Calculated properties

According to r²SCAN with semicore states, an In atom (bonded to 6 O at 2.05 to 2.42 Å) in amorphous InGaZnO4 of low density (5.53 g/cm³) (defect-free, quenched sample 8) (remark: such values missed their lab check, which had only other elements; a learned potential made the glass) has a quadrupole coupling C_Q of ¹¹⁵In of -218 MHz.